With HSE12, we obtain for neutral Si_Nb (site 1 of 3) in Nb10Si6C in #162 (34 atoms/cell) a density of states within about 0.4 eV of the Fermi level of 0.332 states/eV per atom.
Calculations on GaAl4N5 in I4/m with HSE yield a theoretical band gap of 4.89 eV.
With r²SCAN, we obtain for MnCo4 (110) in #87 (slab thickness = 7.7 Å) a surface energy of 2.49 J/m2.
With r²SCAN+rVV10, we obtain for Ir_Co (site 2 of 3) in Ti6MoCo5 in #12 (1 of 15 replaced) (remark: doubtful: the cells may be in different spin or electronic states, so their differences needn't come from the stated change) a density of states within about 0.4 eV of the Fermi level of 0.567 states/eV per atom and a net spin moment of the cell of 8.861 μB.
Calculations on NbMo3As6 in #8 with PET-OMAD-S (machine-learned potential) yield a formation energy of -0.34 eV/atom.
With GGA-PBEsol, we obtain for Bi_Ge (site 1 of 2) in YGe2NbO8 in #119 (1 of 6 replaced) (remark: doubtful) a substitution energy of 4.28 eV.
With HSE, we obtain for the (100) surface of V2Pd5 in C2/c (12.1 Å film) a magnetic moment of 0.69 μB/atom.
Calculations on NiRh2S4 in #141 with LDA yield a density of states within about 0.4 eV of the Fermi level of 0.582 states/eV per atom.
With GGA-PBEsol, we obtain for Cd4HgSeTe4 in #8 a volume of 32.9 Å³/atom.
Calculations on the (100) surface of NdRu2Ge2 in I4/mmm (6.3 Å film) with r²SCAN yield a surface energy of 2.01 J/m2.
With HSE, we obtain for InAl4P2Sb3 in #8 a formation energy of -0.37 eV/atom.
With r²SCAN, we obtain for the (110) surface of HfNi2Ga in Fm-3m (6.4 Å film) a density of states within about 0.2 eV of the Fermi level of 0.492 states/eV per atom.
Calculations on Mg2Si3O8 (110) in #12 (slab thickness = 4.7 Å) with r²SCAN yield a surface energy of 1.08 J/m2.
Calculations on Co2NiAg (110) in #99 (slab thickness = 7.3 Å) with GGA-PBEsol yield a work function of 4.72 eV.
With r²SCAN, we obtain for neutral v_S (next to 4 Cd and 2 Sn) in Cd7SnS2Se6 in #1 (32 atoms/cell) a mean outward shift of the defect site's first shell of neighbours of 0.061 Å and a largest shift of a host atom of 0.314 Å.
With HSE, we obtain for a neutral N interstitial in Nb2Ti3C5 in R-3m (40-atom cell, from the pure elements) (remark: doubtful: it includes the strain energy of another functional's geometry) a formation energy of 3.66 eV.
With HISS, we obtain for H_O (3-fold site) in NaNiAsO4 in #148 (1 of 24 replaced) a theoretical widest gap near the Fermi level of 2.844 eV, a theoretical gap between filled and empty levels of 2.844 eV, a net spin moment of the cell of 11 μB and a largest spin moment on one atom of 1.772 μB.
With optB88-vdW, we obtain for W4Ta7Mo5 in #215 a theoretical band gap of 0.00 eV.
With GGA-PBEsol, we obtain for Au2C3SeS2 in #2 (remark: doubtful: the cell and its end members may not have kept one structure) an energy of mixing from Au2C3S3 and Au2C3Se3 in the P-1 structure of -0.091 meV/atom.
Calculations on a neutral La-on-Al antisite in La2Rh3Al in R-3m (24-atom cell) with r²SCAN yield a mean outward shift of the defect site's first shell of neighbours of 0.099 Å and a largest shift of a host atom of 0.120 Å.
Calculations on Sn_Hf (next to 2 C and 4 N) in Hf3CN2 in #123 (1 of 24 replaced) with GGA-PBEsol yield a density of states within about 0.4 eV of the Fermi level of 0.245 states/eV per atom.
Calculations on Se substituting for Te (site 3 of 3) in HfSnS2Te2 in Cm (1 in 12) with r²SCAN yield a substitution energy of -0.71 eV.
With r²SCAN, we obtain for Y substituting for Yb (site 1 of 3) in Yb7Au3 in P63mc (1 in 28) (remark: doubtful: two programs disagree under PBEsol) a density of states within about 0.4 eV of the Fermi level of 6.131 states/eV per atom.
Calculations on HfNb2Si2 in #127 with PBEsol+DMFT yield a largest lasting moment of a d shell in the paramagnet of 0.062 μB, a largest instantaneous moment of a d shell of 1.710 μB and a mass enhancement of the quasiparticles of 1.058.